Relaxed structures from a DFT study of O on C's site at the Si core of the Frank partial of vacancy type in SiC (P63mc)

They can include metastable forms and reference structures, such as a clean host or a free molecule. Learned potentials proposed many of the starting structures, and made any amorphous part.

The defect in the perfect supercell (C383OSi384, charge +2), relaxed in r2SCAN:
768
Lattice="15.992 -20.1532 0 15.992 20.1532 0 0 0 12.3107" pbc="T T T"
O 15.99 -18.252 0
Si 17.876 -17.596 0
C 17.758 -15.753 0
Si 15.993 -15.104 0
C 10.662 -13.227 0
C 15.992 -13.234 0
C 21.322 -13.227 0
Si 14.212 -12.591 0
Si 19.551 -12.591 0
C 8.885 -10.701 0
C 14.216 -10.704 0
C 19.545 -10.703 0
Si 10.66 -10.076 0
Si 15.992 -10.074 0
Si 21.325 -10.075 0
C 10.662 -8.19 0
C 15.992 -8.19 0
C 21.322 -8.189 0
Si 7.108 -7.559 0
Si 12.438 -7.557 0
Si 17.769 -7.556 0
Si 23.099 -7.558 0
C 7.108 -5.663 0
C 12.438 -5.664 0
C 17.769 -5.664 0
C 23.099 -5.663 0
Si 5.333 -5.043 0
Si 10.662 -5.039 0
Si 15.992 -5.038 0
Si 21.321 -5.039 0
Si 26.65 -5.043 0
C 5.331 -3.151 0
C 10.661 -3.151 0
C 15.992 -3.151 0
C 21.323 -3.151 0
C 26.653 -3.15 0
Si 3.561 -2.528 0
Si 8.887 -2.521 0
Si 14.215 -2.519 0
Si 19.545 -2.519 0
Si 24.872 -2.521 0
C 3.555 -0.626 0
C 8.884 -0.625 0
C 14.215 -0.625 0
C 19.547 -0.625 0
C 24.879 -0.624 0
C 30.208 -0.611 0
Si 5.341 -0.005 0
Si 10.664 -0.001 0
Si 15.992 -0.001 0
Si 21.321 -0.001 0
Si 26.649 -0.003 0
C 5.327 1.886 0
C 10.66 1.888 0
C 15.992 1.888 0
C 21.324 1.888 0
C 26.659 1.887 0
Si 7.115 2.521 0
Si 12.44 2.519 0
Si 17.769 2.519 0
Si 23.097 2.52 0
Si 28.416 2.529 0
C 7.106 4.413 0
C 12.438 4.414 0
C 17.769 4.414 0
C 23.1 4.414 0
C 28.428 4.414 0
Si 5.337 5.044 0
Si 10.663 5.038 0
Si 15.992 5.037 0
Si 21.32 5.038 0
Si 26.642 5.043 0
C 10.661 6.926 0
C 15.992 6.926 0
C 21.323 6.926 0
Si 8.887 7.558 0
Si 14.216 7.556 0
Si 19.545 7.557 0
Si 24.872 7.56 0
C 8.884 9.452 0
C 14.215 9.453 0
C 19.546 9.453 0
Si 10.662 10.075 0
Si 15.992 10.073 0
Si 21.322 10.075 0
C 10.661 11.965 0
C 15.992 11.966 0
C 21.323 11.965 0
Si 12.437 12.592 0
Si 17.77 12.591 0
C 12.438 14.491 0
C 17.769 14.492 0
Si 15.992 15.101 0
C 15.992 17.006 0
Si 14.208 17.61 0
Si 15.991 19.991 0
C 15.109 -15.754 1.53
Si 13.311 -15.106 1.537
C 13.33 -13.23 1.539
C 18.655 -13.23 1.537
Si 11.545 -12.593 1.539
Si 16.882 -12.591 1.54
C 11.551 -10.703 1.539
C 16.88 -10.704 1.538
C 22.211 -10.701 1.539
Si 7.995 -10.077 1.539
Si 13.326 -10.075 1.539
Si 18.658 -10.074 1.539
C 7.996 -8.189 1.539
C 13.327 -8.19 1.539
C 18.657 -8.19 1.539
C 23.988 -8.189 1.539
Si 9.773 -7.558 1.539
Si 15.103 -7.556 1.539
Si 20.434 -7.557 1.539
Si 25.764 -7.559 1.539
C 9.773 -5.663 1.539
C 15.104 -5.664 1.539
C 20.434 -5.663 1.539
C 25.765 -5.663 1.539
Si 7.998 -5.041 1.539
Si 13.327 -5.038 1.539
Si 18.657 -5.038 1.539
Si 23.986 -5.041 1.539
C 7.996 -3.151 1.539
C 13.327 -3.151 1.539
C 18.657 -3.151 1.539
C 23.988 -3.15 1.539
C 2.666 -3.147 1.539
C 29.318 -3.148 1.539
Si 6.223 -2.523 1.54
Si 11.551 -2.519 1.539
Si 16.88 -2.519 1.539
Si 22.209 -2.52 1.539
Si 27.536 -2.525 1.539
C 0.888 -0.61 1.539
C 6.218 -0.625 1.539
C 11.549 -0.625 1.539
C 16.881 -0.625 1.539
C 22.213 -0.625 1.539
C 27.545 -0.624 1.537
Si 2.681 -0.014 1.537
Si 8.001 -0.002 1.539
Si 13.328 -0.001 1.539
Si 18.657 -0.001 1.539
Si 23.985 -0.002 1.539
C 2.642 1.881 1.534
C 7.994 1.887 1.539
C 13.326 1.888 1.539
C 18.658 1.888 1.539
C 23.991 1.887 1.538
C 29.336 1.88 1.522
Si 4.458 2.525 1.538
Si 9.776 2.519 1.539
Si 15.104 2.519 1.539
Si 20.433 2.519 1.539
Si 25.76 2.521 1.538
C 4.439 4.413 1.538
C 9.772 4.414 1.539
C 15.103 4.414 1.539
C 20.435 4.414 1.539
C 25.765 4.413 1.539
Si 8 5.04 1.539
Si 13.327 5.037 1.539
Si 18.656 5.037 1.539
Si 23.983 5.039 1.539
C 7.996 6.926 1.539
C 13.327 6.926 1.539
C 18.658 6.926 1.539
C 23.989 6.926 1.539
Si 6.223 7.56 1.539
Si 11.551 7.557 1.539
Si 16.88 7.556 1.539
Si 22.209 7.558 1.539
C 11.55 9.452 1.539
C 16.881 9.453 1.539
C 22.212 9.452 1.539
Si 7.998 10.077 1.539
Si 13.327 10.074 1.539
Si 18.657 10.074 1.539
C 13.327 11.965 1.539
C 18.657 11.965 1.539
Si 15.103 12.591 1.539
Si 20.435 12.593 1.539
C 15.103 14.492 1.539
C 20.434 14.491 1.539
Si 13.324 15.106 1.539
Si 18.659 15.106 1.54
Si 16.884 17.61 1.544
Si 15.05 -17.597 1.63
Si 18.666 -15.106 1.552
Si 29.311 -0.014 1.552
C 15.998 -18.272 3.058
Si 17.776 -17.623 3.088
C 17.77 -15.739 3.08
Si 16.002 -15.106 3.089
C 10.662 -13.228 3.078
C 15.99 -13.23 3.075
C 21.322 -13.227 3.077
Si 14.213 -12.591 3.08
Si 19.55 -12.592 3.079
C 8.885 -10.701 3.078
C 14.215 -10.703 3.078
C 19.545 -10.702 3.077
Si 10.66 -10.076 3.078
Si 15.991 -10.074 3.078
Si 21.324 -10.075 3.078
C 10.662 -8.189 3.078
C 15.992 -8.19 3.078
C 21.322 -8.189 3.078
Si 7.108 -7.558 3.078
Si 12.438 -7.556 3.078
Si 17.769 -7.556 3.078
Si 23.099 -7.558 3.078
C 7.107 -5.663 3.078
C 12.438 -5.663 3.078
C 17.769 -5.663 3.078
C 23.099 -5.663 3.078
Si 5.333 -5.042 3.079
Si 10.662 -5.039 3.078
Si 15.992 -5.038 3.078
Si 21.322 -5.039 3.078
Si 26.651 -5.043 3.078
C 10.661 -3.151 3.078
C 15.992 -3.151 3.078
C 21.323 -3.151 3.078
C 26.654 -3.15 3.078
C 5.33 -3.15 3.078
Si 3.558 -2.525 3.081
Si 8.887 -2.52 3.078
Si 14.215 -2.519 3.078
Si 19.545 -2.519 3.078
Si 24.873 -2.522 3.078
C 3.55 -0.624 3.077
C 8.883 -0.625 3.078
C 14.215 -0.625 3.078
C 19.547 -0.625 3.078
C 24.879 -0.625 3.077
C 30.207 -0.627 3.079
Si 5.335 -0.004 3.078
Si 10.664 -0.001 3.078
Si 15.992 -0.001 3.078
Si 21.321 -0.001 3.078
Si 26.649 -0.005 3.079
C 5.322 1.886 3.076
C 10.66 1.888 3.078
C 15.992 1.888 3.078
C 21.325 1.888 3.078
C 26.66 1.886 3.073
Si 7.111 2.521 3.077
Si 12.439 2.519 3.078
Si 17.769 2.519 3.078
Si 23.098 2.52 3.078
Si 28.423 2.525 3.089
C 7.106 4.413 3.077
C 12.438 4.414 3.078
C 17.769 4.414 3.078
C 23.101 4.414 3.078
C 28.433 4.412 3.076
Si 5.337 5.042 3.081
Si 10.663 5.038 3.078
Si 15.992 5.037 3.078
Si 21.32 5.038 3.078
Si 26.646 5.041 3.078
C 10.661 6.926 3.078
C 15.992 6.926 3.078
C 21.323 6.926 3.078
Si 8.887 7.558 3.078
Si 14.216 7.556 3.078
Si 19.545 7.557 3.078
Si 24.873 7.559 3.078
C 8.884 9.452 3.078
C 14.215 9.452 3.078
C 19.546 9.452 3.078
Si 10.662 10.075 3.078
Si 15.992 10.073 3.078
Si 21.322 10.075 3.078
C 10.661 11.965 3.078
C 15.992 11.965 3.078
C 21.323 11.965 3.078
Si 12.437 12.592 3.078
Si 17.769 12.591 3.078
C 12.438 14.491 3.078
C 17.769 14.491 3.078
Si 15.993 15.106 3.079
C 15.992 17.006 3.078
Si 14.212 17.624 3.082
Si 15.983 20.139 3.089
Si 15.094 -17.628 4.627
C 15.105 -15.741 4.615
Si 13.324 -15.108 4.619
Si 18.665 -15.109 4.622
C 13.327 -13.227 4.617
C 18.657 -13.227 4.616
Si 11.546 -12.592 4.617
Si 16.882 -12.592 4.618
C 11.55 -10.702 4.617
C 16.88 -10.703 4.616
C 22.211 -10.701 4.616
Si 7.995 -10.077 4.617
Si 13.325 -10.074 4.617
Si 18.658 -10.075 4.617
C 7.996 -8.189 4.617
C 13.327 -8.189 4.616
C 18.657 -8.19 4.616
C 23.988 -8.189 4.617
Si 9.773 -7.557 4.617
Si 15.103 -7.556 4.617
Si 20.434 -7.557 4.617
Si 25.764 -7.559 4.617
C 9.773 -5.663 4.617
C 15.104 -5.664 4.617
C 20.434 -5.663 4.617
C 25.765 -5.663 4.617
Si 7.997 -5.04 4.617
Si 13.327 -5.038 4.617
Si 18.657 -5.038 4.617
Si 23.986 -5.04 4.617
C 7.995 -3.15 4.617
C 13.326 -3.151 4.617
C 18.657 -3.151 4.617
C 23.988 -3.151 4.616
C 29.318 -3.151 4.617
C 2.665 -3.149 4.617
Si 6.222 -2.522 4.617
Si 11.551 -2.519 4.617
Si 16.88 -2.519 4.617
Si 22.209 -2.52 4.617
Si 27.538 -2.524 4.617
C 0.888 -0.624 4.615
C 6.216 -0.624 4.616
C 11.549 -0.625 4.617
C 16.881 -0.625 4.617
C 22.213 -0.625 4.616
C 27.542 -0.626 4.617
Si 2.668 -0.003 4.618
Si 7.998 -0.002 4.616
Si 13.328 -0.001 4.617
Si 18.657 -0.001 4.617
Si 23.986 -0.002 4.617
Si 29.312 -0.007 4.622
C 2.662 1.887 4.615
C 7.991 1.887 4.616
C 13.326 1.888 4.617
C 18.659 1.888 4.617
C 23.992 1.887 4.615
C 29.321 1.886 4.616
Si 4.446 2.522 4.619
Si 9.774 2.519 4.616
Si 15.104 2.519 4.617
Si 20.434 2.519 4.617
Si 25.763 2.52 4.617
C 4.442 4.414 4.617
C 9.772 4.413 4.616
C 15.103 4.414 4.617
C 20.435 4.414 4.617
C 25.767 4.413 4.616
Si 7.999 5.039 4.617
Si 13.327 5.037 4.617
Si 18.656 5.037 4.617
Si 23.985 5.039 4.617
C 7.995 6.926 4.616
C 13.326 6.926 4.617
C 18.658 6.926 4.617
C 23.989 6.926 4.617
Si 6.222 7.56 4.617
Si 11.551 7.557 4.617
Si 16.88 7.556 4.617
Si 22.209 7.558 4.617
C 11.55 9.452 4.617
C 16.881 9.453 4.617
C 22.212 9.452 4.617
Si 7.997 10.076 4.617
Si 13.327 10.074 4.617
Si 18.657 10.074 4.617
C 13.327 11.965 4.617
C 18.657 11.965 4.617
Si 15.103 12.592 4.617
Si 20.435 12.593 4.617
C 15.104 14.492 4.617
C 20.434 14.491 4.617
Si 13.325 15.108 4.617
Si 18.659 15.109 4.617
Si 16.883 17.627 4.619
C 15.996 -18.268 6.156
Si 17.773 -17.63 6.155
C 17.769 -15.739 6.155
Si 15.996 -15.109 6.155
C 10.662 -13.227 6.155
C 15.991 -13.228 6.155
C 21.322 -13.227 6.155
Si 14.214 -12.591 6.155
Si 19.55 -12.591 6.155
C 8.885 -10.701 6.155
C 14.215 -10.702 6.155
C 19.545 -10.701 6.155
Si 10.66 -10.075 6.155
Si 15.991 -10.074 6.155
Si 21.324 -10.075 6.155
C 10.662 -8.189 6.155
C 15.992 -8.19 6.155
C 21.322 -8.189 6.155
Si 7.108 -7.558 6.155
Si 12.438 -7.556 6.155
Si 17.769 -7.556 6.155
Si 23.099 -7.557 6.155
C 7.108 -5.663 6.155
C 12.438 -5.663 6.155
C 17.769 -5.664 6.155
C 23.1 -5.663 6.155
Si 5.333 -5.042 6.155
Si 10.662 -5.039 6.155
Si 15.992 -5.038 6.155
Si 21.322 -5.039 6.155
Si 26.651 -5.042 6.155
C 10.661 -3.151 6.155
C 15.992 -3.151 6.155
C 21.323 -3.15 6.155
C 26.654 -3.151 6.155
C 5.33 -3.15 6.155
Si 3.557 -2.523 6.155
Si 8.886 -2.52 6.155
Si 14.215 -2.519 6.155
Si 19.545 -2.519 6.155
Si 24.874 -2.521 6.155
C 3.551 -0.624 6.155
C 8.882 -0.624 6.155
C 14.215 -0.625 6.155
C 19.547 -0.625 6.155
C 24.877 -0.625 6.155
C 30.208 -0.626 6.155
Si 5.333 -0.002 6.155
Si 10.663 -0.001 6.155
Si 15.992 -0.001 6.155
Si 21.322 -0.001 6.155
Si 26.648 -0.004 6.155
C 5.327 1.888 6.155
C 10.658 1.888 6.155
C 15.992 1.888 6.155
C 21.326 1.888 6.155
C 26.656 1.886 6.155
Si 7.11 2.52 6.155
Si 12.439 2.519 6.155
Si 17.769 2.519 6.155
Si 23.099 2.519 6.155
Si 28.424 2.521 6.156
C 7.107 4.414 6.155
C 12.437 4.414 6.155
C 17.769 4.414 6.155
C 23.102 4.413 6.155
C 28.432 4.413 6.155
Si 5.337 5.041 6.155
Si 10.663 5.038 6.155
Si 15.992 5.037 6.155
Si 21.321 5.038 6.155
Si 26.65 5.041 6.155
C 10.661 6.926 6.155
C 15.992 6.926 6.155
C 21.323 6.926 6.155
Si 8.886 7.558 6.155
Si 14.215 7.556 6.155
Si 19.545 7.557 6.155
Si 24.874 7.559 6.155
C 8.884 9.452 6.155
C 14.215 9.453 6.155
C 19.546 9.452 6.155
Si 10.662 10.075 6.155
Si 15.992 10.074 6.155
Si 21.323 10.075 6.155
C 10.661 11.965 6.155
C 15.992 11.965 6.155
C 21.323 11.965 6.155
Si 12.437 12.593 6.155
Si 17.769 12.592 6.155
C 12.438 14.49 6.155
C 17.769 14.491 6.155
Si 15.993 15.109 6.155
C 15.992 17.004 6.155
Si 14.214 17.627 6.155
Si 15.989 20.146 6.155
Si 15.094 -17.628 7.684
C 15.105 -15.741 7.696
Si 13.324 -15.108 7.692
Si 18.665 -15.109 7.689
C 13.327 -13.227 7.694
C 18.657 -13.227 7.695
Si 11.546 -12.592 7.694
Si 16.882 -12.592 7.693
C 11.55 -10.702 7.694
C 16.88 -10.703 7.695
C 22.211 -10.701 7.694
Si 7.995 -10.077 7.694
Si 13.325 -10.074 7.694
Si 18.658 -10.075 7.694
C 7.996 -8.189 7.694
C 13.327 -8.189 7.694
C 18.657 -8.19 7.695
C 23.988 -8.189 7.694
Si 9.773 -7.557 7.694
Si 15.103 -7.556 7.694
Si 20.434 -7.557 7.694
Si 25.764 -7.559 7.694
C 9.773 -5.663 7.694
C 15.104 -5.664 7.694
C 20.434 -5.663 7.694
C 25.765 -5.663 7.694
Si 7.997 -5.04 7.694
Si 13.327 -5.038 7.694
Si 18.657 -5.038 7.694
Si 23.986 -5.04 7.694
C 7.995 -3.15 7.694
C 13.326 -3.151 7.694
C 18.657 -3.151 7.694
C 23.988 -3.151 7.694
C 29.318 -3.151 7.694
C 2.665 -3.149 7.694
Si 6.222 -2.522 7.694
Si 11.551 -2.519 7.694
Si 16.88 -2.519 7.694
Si 22.209 -2.52 7.694
Si 27.538 -2.524 7.693
C 0.888 -0.624 7.696
C 6.216 -0.624 7.695
C 11.549 -0.625 7.694
C 16.881 -0.625 7.694
C 22.213 -0.625 7.695
C 27.542 -0.626 7.694
Si 2.668 -0.003 7.693
Si 7.998 -0.002 7.694
Si 13.328 -0.001 7.694
Si 18.657 -0.001 7.694
Si 23.986 -0.002 7.694
Si 29.312 -0.007 7.689
C 2.662 1.887 7.696
C 7.991 1.887 7.695
C 13.326 1.888 7.694
C 18.659 1.888 7.694
C 23.992 1.887 7.696
C 29.321 1.886 7.695
Si 4.446 2.522 7.692
Si 9.774 2.519 7.695
Si 15.104 2.519 7.694
Si 20.434 2.519 7.694
Si 25.763 2.52 7.694
C 4.442 4.414 7.694
C 9.772 4.413 7.695
C 15.103 4.414 7.694
C 20.435 4.414 7.694
C 25.767 4.413 7.695
Si 7.999 5.039 7.694
Si 13.327 5.037 7.694
Si 18.656 5.037 7.694
Si 23.985 5.039 7.694
C 7.995 6.926 7.695
C 13.326 6.926 7.694
C 18.658 6.926 7.694
C 23.989 6.926 7.694
Si 6.222 7.56 7.694
Si 11.551 7.557 7.694
Si 16.88 7.556 7.694
Si 22.209 7.558 7.694
C 11.55 9.452 7.694
C 16.881 9.453 7.694
C 22.212 9.452 7.694
Si 7.997 10.076 7.694
Si 13.327 10.074 7.694
Si 18.657 10.074 7.694
C 13.327 11.965 7.694
C 18.657 11.965 7.694
Si 15.103 12.592 7.694
Si 20.435 12.593 7.694
C 15.104 14.492 7.694
C 20.434 14.491 7.694
Si 13.325 15.108 7.694
Si 18.659 15.109 7.693
Si 16.883 17.627 7.691
Si 17.776 -17.623 9.223
C 17.77 -15.739 9.231
Si 16.002 -15.106 9.222
C 10.662 -13.228 9.233
C 15.99 -13.23 9.235
C 21.322 -13.227 9.234
Si 14.213 -12.591 9.231
Si 19.55 -12.592 9.232
C 8.885 -10.701 9.233
C 14.215 -10.703 9.233
C 19.545 -10.702 9.234
Si 10.66 -10.076 9.233
Si 15.991 -10.074 9.233
Si 21.324 -10.075 9.233
C 10.662 -8.189 9.233
C 15.992 -8.19 9.233
C 21.322 -8.189 9.233
Si 7.108 -7.558 9.233
Si 12.438 -7.556 9.233
Si 17.769 -7.556 9.233
Si 23.099 -7.558 9.233
C 7.107 -5.663 9.233
C 12.438 -5.663 9.233
C 17.769 -5.663 9.233
C 23.099 -5.663 9.233
Si 5.333 -5.042 9.232
Si 10.662 -5.039 9.233
Si 15.992 -5.038 9.233
Si 21.322 -5.039 9.233
Si 26.651 -5.043 9.233
C 10.661 -3.151 9.233
C 15.992 -3.151 9.233
C 21.323 -3.151 9.233
C 26.654 -3.15 9.233
C 5.33 -3.15 9.233
Si 3.558 -2.525 9.23
Si 8.887 -2.52 9.233
Si 14.215 -2.519 9.233
Si 19.545 -2.519 9.233
Si 24.873 -2.521 9.233
C 3.55 -0.624 9.234
C 8.883 -0.625 9.233
C 14.215 -0.625 9.233
C 19.547 -0.625 9.233
C 24.879 -0.625 9.234
C 30.207 -0.627 9.232
Si 5.335 -0.004 9.233
Si 10.664 -0.001 9.233
Si 15.992 -0.001 9.233
Si 21.321 -0.001 9.233
Si 26.649 -0.005 9.231
C 5.322 1.886 9.235
C 10.66 1.888 9.233
C 15.992 1.888 9.233
C 21.325 1.888 9.233
C 26.66 1.886 9.238
Si 7.111 2.521 9.234
Si 12.439 2.519 9.233
Si 17.769 2.519 9.233
Si 23.098 2.52 9.233
Si 28.423 2.525 9.222
C 7.106 4.413 9.234
C 12.438 4.414 9.233
C 17.769 4.414 9.233
C 23.101 4.414 9.233
C 28.433 4.413 9.235
Si 5.336 5.042 9.23
Si 10.663 5.038 9.233
Si 15.992 5.037 9.233
Si 21.32 5.038 9.233
Si 26.646 5.041 9.233
C 10.661 6.926 9.233
C 15.992 6.926 9.233
C 21.323 6.926 9.233
Si 8.887 7.558 9.233
Si 14.216 7.556 9.233
Si 19.545 7.557 9.233
Si 24.873 7.559 9.233
C 8.884 9.452 9.233
C 14.215 9.452 9.233
C 19.546 9.452 9.233
Si 10.662 10.075 9.233
Si 15.992 10.073 9.233
Si 21.322 10.075 9.233
C 10.661 11.965 9.233
C 15.992 11.965 9.233
C 21.323 11.965 9.233
Si 12.437 12.592 9.233
Si 17.769 12.591 9.233
C 12.438 14.491 9.233
C 17.769 14.491 9.233
Si 15.993 15.106 9.232
C 15.992 17.006 9.233
Si 14.212 17.624 9.229
Si 15.983 20.139 9.222
C 15.998 -18.272 9.253
Si 15.051 -17.597 10.682
C 15.109 -15.754 10.781
Si 13.311 -15.107 10.774
Si 18.666 -15.106 10.759
C 13.33 -13.23 10.772
C 18.656 -13.23 10.774
Si 11.545 -12.593 10.771
Si 16.882 -12.591 10.77
C 11.551 -10.703 10.772
C 16.88 -10.704 10.773
C 22.211 -10.701 10.772
Si 7.995 -10.077 10.772
Si 13.326 -10.075 10.771
Si 18.658 -10.074 10.772
C 7.996 -8.189 10.772
C 13.327 -8.19 10.772
C 18.657 -8.19 10.772
C 23.988 -8.189 10.772
Si 9.773 -7.558 10.772
Si 15.103 -7.556 10.772
Si 20.434 -7.557 10.772
Si 25.764 -7.559 10.772
C 9.773 -5.663 10.772
C 15.104 -5.664 10.772
C 20.434 -5.663 10.772
C 25.765 -5.663 10.772
Si 7.998 -5.041 10.772
Si 13.327 -5.038 10.772
Si 18.657 -5.038 10.772
Si 23.986 -5.041 10.772
C 7.996 -3.151 10.772
C 13.327 -3.151 10.772
C 18.657 -3.151 10.772
C 23.988 -3.15 10.772
C 2.666 -3.147 10.772
C 29.318 -3.148 10.772
Si 6.223 -2.523 10.771
Si 11.551 -2.519 10.772
Si 16.88 -2.519 10.772
Si 22.209 -2.52 10.772
Si 27.536 -2.525 10.772
C 0.888 -0.61 10.772
C 6.218 -0.625 10.772
C 11.549 -0.625 10.772
C 16.881 -0.625 10.772
C 22.213 -0.625 10.772
C 27.545 -0.624 10.773
Si 2.681 -0.014 10.774
Si 8.001 -0.002 10.772
Si 13.328 -0.001 10.772
Si 18.657 -0.001 10.772
Si 23.985 -0.002 10.772
Si 29.311 -0.014 10.759
C 2.642 1.881 10.777
C 7.994 1.887 10.772
C 13.326 1.888 10.772
C 18.658 1.888 10.772
C 23.991 1.887 10.772
C 29.336 1.881 10.789
Si 4.458 2.525 10.773
Si 9.776 2.519 10.772
Si 15.104 2.519 10.772
Si 20.433 2.519 10.772
Si 25.76 2.521 10.772
C 4.439 4.413 10.773
C 9.772 4.414 10.772
C 15.103 4.414 10.772
C 20.435 4.414 10.772
C 25.765 4.413 10.772
Si 8 5.04 10.772
Si 13.327 5.037 10.772
Si 18.656 5.037 10.772
Si 23.983 5.039 10.772
C 7.996 6.926 10.772
C 13.327 6.926 10.772
C 18.658 6.926 10.772
C 23.989 6.926 10.772
Si 6.223 7.56 10.771
Si 11.551 7.557 10.772
Si 16.88 7.556 10.772
Si 22.209 7.558 10.772
C 11.55 9.452 10.772
C 16.881 9.453 10.772
C 22.212 9.452 10.772
Si 7.998 10.077 10.772
Si 13.327 10.074 10.772
Si 18.657 10.074 10.772
C 13.327 11.965 10.772
C 18.657 11.965 10.772
Si 15.103 12.591 10.772
Si 20.435 12.593 10.772
C 15.103 14.492 10.772
C 20.434 14.491 10.772
Si 13.324 15.106 10.772
Si 18.659 15.106 10.771
Si 16.884 17.61 10.767
